DFT results

formula & symmetry & functional & result \\
\hline
hexagonal Fe3Nb2Zn & P6_3/mmc, No. 194 & r²SCAN & mean Nb Bader volume 15.2 Å^3; mean Fe Bader volume 13.0 Å^3; mean Zn Bader volume 13.0 Å^3 \\
monoclinic BaCr4S7 & P2_1/c, No. 14 & r²SCAN & shortest Cr–S distance 2.34 angstrom; shortest Ba–S distance 3.12 angstrom \\
trigonal BrCa6I2N3 & P-3m1, No. 164 & r²SCAN & splitting of the top two valence bands 0.00 eV \\
orthorhombic Mo2V & Cmcm, No. 63 & r²SCAN & G-modulus 101 GPa; Young's modulus of elasticity 266 GPa; Poisson's ratio (μ) 0.32; crystallographic density Dx 9.10 g/cm³; inverse volume compressibility 249 GPa; elastic anisotropy index Aᵁ 0.53 \\
monoclinic GeK2O15Si6 & Cc, No. 9 & r²SCAN & r2SCAN gap without SOC 5.36 eV \\
orthorhombic H2NaPd3 & Cmmm, No. 65 & r²SCAN & avg. Bader charge (Na) 0.79 e; avg. Bader charge (Pd) -0.17 e; avg. Bader charge (H) -0.14 e \\
CrRu3 & P63/mmc & r²SCAN & imaginary part of the interband dielectric function at 0.5 eV 126; imaginary part of the interband dielectric function at 0.75 eV 67; imaginary part of the interband dielectric function at 1 eV 39; imaginary part of the interband dielectric function at 1.25 eV 36; imaginary part of the interband dielectric function at 1.5 eV 41; imaginary part of the interband dielectric function at 2 eV 57 \\
tetragonal Ga2LaMgZn & I-4m2, No. 119 & r²SCAN & 5d-projected electron count per La site in the occupied bands 2.3; centroid of the occupied La 5d PDOS (EF = 0) -2.02 eV; 4f-projected electron count per La site in the occupied bands 0.1; centroid of the occupied La 4f PDOS (EF = 0) -1.41 eV; 3d-projected electron count per Zn site in the occupied bands 9.9; centroid of the occupied Zn 3d PDOS (EF = 0) -7.31 eV \\